DFT results

CsLa(SO4)2 (cesium lanthanum sulfate) (P21/c), (10-2) facet, O-terminated, with O, O and SO beneath by r2SCAN meta-GGA -> energy of filled surface states above the top of the valence band 0.41 eV, energy separation of unfilled surface states below the conduction-band bottom 0.11 eV, mean of the two principal surface stresses (tension positive) 0.6 N/m